Calculated properties

We ran rev-vdW-DF2//r²SCAN+rVV10 on the reaction O-Co(C5H5)* + H2S → O-Co(SH)* + CpH (co-reactant's ligand exchange; following O-H* + CoCp2 → O-Co(C5H5)* + CpH; the grafted Co is bonded to one O and one OH of the surface) on α-cristobalite SiO2(101) with 4.9 single silanols per nm² (1.63 nm² cell) (remark: r2SCAN+rVV10 missed its lab check on barriers; a higher saddle may lie on the way; a spin crossing wasn't calculated; the reference surface isn't in its lowest form) and found that its activation barrier from the adsorbed state is 0.53 eV, its ΔE‡_rev (adsorbed products) is 0.28 eV and its E_a,overall incl. desorption (largest energy increase from any state to a later one) is 1.77 eV.
When the reaction H2S(g) → SH* + H* (dissociative adsorption) at facing atoms of two dimer rows (bare Si and bare Si) on unpassivated, adsorbate-free Si(001) surface, 2×1 (A = 2.36 nm² per surface cell) is calculated with r²SCAN+rVV10 (remark: this method missed its lab check on barriers; a state with two lone dangling bonds may have a lower, spin-polarized form), the activation barrier from the adsorbed state is 0.21 eV, the ΔE_TS with reactants at infinite separation as reference is -0.80 eV and the reverse activation energy is 1.69 eV.
When the etch step (*Ge)2(*GeH)Ge(NH2) + HCl(g) → (*Ge)2GeCl(NH2) + *GeH2 (HCl breaking the Ge-Ge dimer bond) on Ge(100)-(2×1):H with one H per dimer atom (simulation cell of 1.28 nm²) is calculated with r²SCAN+rVV10 (remark: this method missed its lab check on barriers; a higher saddle may lie on the way; a proton is already shared or passed in the adsorbed state), the energy barrier from the adsorbed reactants to the transition state is 1.77 eV.